Calculated properties

* Sr2YTaO6 (space group P21/c): PBE theoretical density 6.26 g/cc, formation energy with respect to competing phases -28 meV per atom, crystal binding energy relative to isolated atoms 6.61 eV atom⁻¹
* Ba2BiOsO6 (space group R-3): HSE06 computed VBM–CBM gap 2.30 eV
* inverse perovskite Sc3InC: r2SCAN E_f -0.81 eV atom⁻¹
* Cu2HfCl4F2 (space group Fmmm): r2SCAN+rVV10 E_f -1.94 eV atom⁻¹
* ellisite (Tl3AsS3) (space group R3m): rev-vdW-DF2 theoretical density 6.90 g/cc, formation energy with respect to competing phases -21 meV per atom; vs measured: density = 7.18 g/cm³ (ellisite, calculated from X-ray cell)
* zircon-type samarium arsenate, temperature: 1200: PET-OMat corrected by r2SCAN, by classical dynamics at 300 K linear thermal expansion coefficient at room temperature from molecular dynamics with a DFT-corrected potential 5.3 ×10⁻⁶ K⁻¹
* KSnAs (space group P63mc): HSE06 computed direct band gap 0.83 eV
* lithium tetrafluoroborate (LiBF4) (space group I-4, tetragonal): r2SCAN K_0 5 GPa
* BaV2ReO8 (space group P-3m1): r2SCAN theoretical density 4.82 g/cc, formation energy with respect to competing phases 35 meV per atom, crystal binding energy relative to isolated atoms 6.00 eV atom⁻¹
* Ba3SiO3 (space group I-42m, tetragonal), gap: HSE06, wavelength: 808, thickness: 500: an independent-particle absorption spectrum (r2SCAN, shifted to HSE06's gap) computed optical absorption edge minus bandgap 0.00 eV, n(808 nm) 3.24, Δn(808 nm) 0.559
* KAlSeS (space group Pna2_1, orthorhombic): PBE theoretical density 2.61 g/cc, formation energy with respect to competing phases 29 meV per atom, crystal binding energy relative to isolated atoms 3.67 eV atom⁻¹
* Tl2MgSiTe4 (space group I-42m, tetragonal): HSEsol E_f -0.46 eV atom⁻¹
* Cs4Sc5S10 (space group C2/m, monoclinic): r2SCAN computed VBM–CBM gap 0.00 eV
* BaCuH3 (space group P63mc): r2SCAN E_f -0.38 eV atom⁻¹
* potassium hexabromoselenate (K2SeBr6) (space group Fm-3m, cubic): HSE06 computed direct band gap 2.64 eV
* MgFeCrO4 (space group Imma, orthorhombic): r2SCAN+U mean atomic volume 10.3 Å3/atom
* In2TeS2 (space group Cmc2_1, orthorhombic): r2SCAN+rVV10 mean atomic volume 29.4 Å3/atom
* LaAl2Si2 (space group P-3m1, trigonal): PBE mean atomic volume 21.9 Å3/atom
* BaAl2O4 (space group I-4): r2SCAN computed direct band gap 4.84 eV; vs measured: BaAl2O4 (P63): band gap = 5.8 eV (approximate)
* orthorhombic cesium tin bromide (space group Pnma, orthorhombic): HSE06 computed VBM–CBM gap 1.27 eV
* BaSrAu4O4 (space group I-4m2, tetragonal): r2SCAN+rVV10 E_f -1.26 eV atom⁻¹
* barium cuprate (BaCuO2) (space group Cmcm, orthorhombic): PBE+D3 net spin moment 0.00 μB/atom
* GdPtGa (space group Pnma, orthorhombic): r2SCAN E_f -1.15 eV atom⁻¹
* NaCoAs (space group P4/nmm, tetragonal): r2SCAN E_f -0.33 eV atom⁻¹